DFT results

## AlFe(110) surface (space group Pm-3m), t_film = 6.0 Å
DFT-LDA results
E_vac − E_F: 5.0 eV

## AlGa2PSb2 (space group P3m1)
SCAN results
N(E) within ~0.4 eV of E_F: 0.048 states/eV per atom